Calculated properties

SevenNet-0 (machine-learned potential) gives Hf2InC MAX phase (space group P63/mmc) (remark: without LO-TO splitting) a highest phonon wavenumber at q = 0 (without LO–TO splitting) of 481 cm^-1.